Calculated properties

HSE06 hybrid DFT gives Ag2 Mn1 Sb1 Se4 (space group Pmn21, No. 31) a calculated bandgap energy of 0.00 eV.

r2SCAN meta-GGA gives B1 Pd3 (space group Pnma, No. 62) a Drude plasma frequency of 4.42 eV, an rms band velocity at the Fermi level of 5.21 ×10⁵ m/s, an interconnect figure of merit ρλ of 13.8 ×10⁻¹⁶ Ω m², a lowest Drude plasma frequency of 3.60 eV, a ħω_p (max) of 4.85 eV and a resistivity–mean free path product along the best axis of 12.0 ×10⁻¹⁶ Ω m².

r2SCAN meta-GGA gives Ir1 Pd1 Si2 Sr1 (space group I-4m2, No. 119) a maximum ρλ over the transport axes of 18.5 ×10⁻¹⁶ Ω m².

r2SCAN meta-GGA predicts that Au1 In2 Na1 (space group Cmcm, No. 63) has a mean atomic volume of 23.1 Å^3/atom.

r2SCAN meta-GGA gives W3Mo13 (space group Amm2) an interband contribution to ε2 at 0.5 eV of 17, an interband contribution to ε2 at 0.75 eV of 21, an interband contribution to ε2 at 1 eV of 20, an interband contribution to ε2 at 1.25 eV of 18, an interband contribution to ε2 at 1.5 eV of 21 and an interband contribution to ε2 at 2 eV of 31.

r2SCAN meta-GGA gives Ba1 Li1 S3 Y1 (space group Cmcm, No. 63) an energy above the convex hull of 0.0 meV/atom, a cohesive energy of 5.02 eV/atom and a ρ_calc of 3.84 g cm⁻³.

r2SCAN meta-GGA predicts that Ca2Ru2Al (space group Immm) has an elastic stiffness C44 of 31.5 GPa, an elastic stiffness C55 of 32.3 GPa and an elastic stiffness C66 of 45.2 GPa.

r2SCAN meta-GGA predicts that ZrAu6Zn (space group C2/m) has an average QTAIM atomic volume of Zr of 12.8 Å3, an average QTAIM atomic volume of Au of 19.2 Å3 and an average QTAIM atomic volume of Zn of 11.9 Å3.

r2SCAN meta-GGA predicts that BaBiGaO4 (space group P21/m) has an electron mass parallel to the a-axis of 0.55 m₀, an electron effective mass me* along the b direction of 0.98 m₀ and an effective electron mass along c* of 28 m₀.

r²SCAN+rVV10 predicts that As1 S1 Se1 (space group C2/m, No. 12) has a slope of Eg versus pressure of -110 meV/GPa, a calculated band gap volume deformation potential of 3.09 eV, a calculated rate of change of the minimum vertical gap with the natural logarithm of volume of 1.55 eV and a bulk modulus of elasticity of 28.0 GPa.

r²SCAN+rVV10 predicts that Ge1 Rh2 Si1 Sr2 (space group P4mm, No. 99) (remark: metallic, and in good metals electrons carry most of the heat) has a r²SCAN Wiedemann-Franz electronic thermal conductivity κel at 300 K of 31 W/m·K, a B/G of 1.26, a speed of longitudinal sound waves of 3.87 km/s, a vt of 2.40 km/s, an average sound velocity of 2.65 km/s, a Debye temp. of 271 K and a κ_min of 0.57 W/m·K.

r2SCAN meta-GGA predicts that N5 O1 Y6 (space group C2/m, No. 12) has a mean atomic volume of 14.5 Å^3/atom.

r2SCAN meta-GGA gives As2 Co4 Zr1 (space group P42/mnm, No. 136) a maximum local spin magnetic moment μ_spin within a sphere of 1.58 Bohr magnetons and a total energy of the lowest non-AM ordering minus that of the lowest AM ordering of -33 meV per magnetic atom.

r2SCAN meta-GGA gives Ba4 O12 Pu3 Sc1 (space group Im-3m, No. 229) a minimum Sc–O interatomic distance of 2.15 Å, a minimum Pu–O interatomic distance of 2.16 Å and a minimum Ba–O interatomic distance of 3.06 Å.

r2SCAN meta-GGA gives Au2 Cs3 (space group Pnma, No. 62) a Fermi-level density of states g(EF) in the presence of SOC of 0.85 per eV per atom.

r2SCAN meta-GGA predicts that B1 Mg1 Pt2 (space group P6222, No. 180) has a Drude plasma frequency of 4.56 eV, an rms band velocity at the Fermi level of 5.50 ×10⁵ m/s, an interconnect figure of merit ρλ of 13.8 ×10⁻¹⁶ Ω m², a lowest Drude plasma frequency of 4.50 eV, a ħω_p (max) of 4.59 eV and a resistivity–mean free path product along the best axis of 13.5 ×10⁻¹⁶ Ω m².

r2SCAN meta-GGA predicts that Nb2 Ru2 Zn1 (space group Cmcm, No. 63) has a dip position in the reflection spectrum of 700 nm and a reflectance at the local minimum of the reflection spectrum of 55 %.

r²SCAN+rVV10 predicts that Br6 Cs1 In3 K2 (space group C2/m, No. 12) has a minimum In–Br interatomic distance of 2.92 Å, a minimum K–Br interatomic distance of 3.22 Å and a minimum Cs–Br interatomic distance of 3.52 Å.

r2SCAN meta-GGA gives Au4In2Si (space group P21/m) a maximum ρλ over the transport axes of 18.3 ×10⁻¹⁶ Ω m².

r2SCAN meta-GGA predicts that Ba1 La1 Pd2 Zn2 (space group P-3m1, No. 164) has a minimum Pd–Zn interatomic distance of 2.60 Å, a minimum La–Pd interatomic distance of 3.14 Å and a minimum Ba–Zn interatomic distance of 3.49 Å.

r2SCAN meta-GGA gives Au1 Cu1 Zr4 (space group P4/mmm, No. 123) a density of electronic states at εF of 0.58 per eV per atom.

r2SCAN meta-GGA predicts that La4 Si3 (space group I-43d, No. 220) has an electron occupation of the 5d subshell per lanthanum atom of 2.0, a normalized first moment of the occupied La 5d projected density of states about EF of -1.91 eV, an electron occupation of the 4f subshell per lanthanum atom of 0.1, a normalized first moment of the occupied La 4f projected density of states about EF of -1.12 eV, an electron occupation of the 3p subshell per silicon atom of 3.0 and a normalized first moment of the occupied Si 3p projected density of states about EF of -1.41 eV.

r²SCAN+U gives Fe1 Ni1 O12 Ta4 (space group Cmmm, No. 65) a mean Ni spin magnetic moment including the spin polarization it induces of 2 Bohr magnetons and a mean Fe spin magnetic moment including the spin polarization it induces of 4 Bohr magnetons.

HSE06 hybrid DFT gives Ag4 Bi2 Sr1 (space group R-3m, No. 166) a calculated band gap in the presence of spin-orbit coupling of 0.00 eV.